Simulation summary

| formula | symmetry | method | RPA underbinding in the cohesive energy [eV per atom] |
|---|---|---|---|
| barite-type CaSO4 | Pnma | derived from diffusion Monte Carlo on cohesion (with LDA's fixed nodes) and from the RPA on formation and cohesion (on r2SCAN's orbitals) | 0.30 |
| cubic dilithium sulfide | - | derived from diffusion Monte Carlo on cohesion (with LDA's fixed nodes) and from the RPA on formation and cohesion (on r2SCAN's orbitals) | 0.17 |
| NaCl-type barium monoselenide | - | derived from diffusion Monte Carlo on cohesion (with LDA's fixed nodes) and from the RPA on formation and cohesion (on r2SCAN's orbitals) | 0.19 |
| diarsenic pentasulfide | No. 43 | derived from diffusion Monte Carlo on cohesion (with LDA's fixed nodes) and from the RPA on formation and cohesion (on r2SCAN's orbitals) | 0.06 |